First-principles data

rhombohedral In4Ga3P3As4 (space group R3m, #160), +1.5% axial strain in the [0001] direction
functional: PET-OMat-S (machine-learned potential)
volume: 26.0 A^3/atom

rhombohedral InGaZnO4 (space group R3m, #160), 2.5 GPa
functional: DFT-PBEsol
volume: 11.5 A^3/atom

monoclinic MgZn3Hg2O6 (space group Pm, #6)
functional: DFT-r2SCAN
volume: 12.0 A^3/atom

tetragonal PdAuZn (space group I4mm, #107)
functional: r2SCAN-L
volume: 15.6 A^3/atom

tetragonal ordered TiZn0.75Hg0.25 (space group I4/mmm, #139)
functional: BEEF-vdW
volume: 16.7 A^3/atom

rhombohedral CsRbSn2O3 (space group R-3m, #166)
functional: DFT-PBEsol
volume: 24.5 A^3/atom

FeCu2Ga4 (space group I4/mmm), -2% biaxial strain in the (100) plane
functional: DFT-r2SCAN
volume: 13.5 A^3/atom

Pd5SnSi (space group P4/mmm)
functional: DFT (LDA)
volume: 15.1 A^3/atom